rhodium antimonide (Rh₇Sb) (space group Fm3̄m) by r2SCAN -> mean Bader effective charge QB of Rh -0.11 e, mean Bader effective charge QB of Sb 0.79 e
SnSb₃Te₆ (space group Cm) by r2SCAN+rVV10 -> mean Bader effective charge QB of Sn 0.71 e, mean Bader effective charge QB of Sb 0.59 e, mean Bader effective charge QB of Te -0.42 e
Ba₄IrSn intermetallic (space group C2/c) by r2SCAN -> mean Bader effective charge QB of Ba 0.95 e, mean Bader effective charge QB of Ir -1.73 e, mean Bader effective charge QB of Sn -2.07 e
Zr₄FeAu intermetallic (space group P4/mcc) by r2SCAN -> mean Bader effective charge QB of Zr 0.92 e, mean Bader effective charge QB of Fe -1.99 e, mean Bader effective charge QB of Au -1.68 e